DFT results

r²SCAN ΔSCF run on zircon-type hafnium(IV) silicate, V_O-Si_Hf associate, charge 0, atom: Hf with 7 O at 2.10 to 2.30 Å, 2.2 Å from the defect (remark: such values missed their lab check, which had only other elements; the frozen core may make Hf's shifts 10 to 20% too large) finished: change in hafnium 4f binding energy from its perfect-crystal value = -0.43 eV, initial-state contribution to the Hf 4f core-level shift relative to the perfect crystal = -0.05 eV, screening contribution to the Hf 4f binding-energy shift with respect to the pristine crystal = -0.38 eV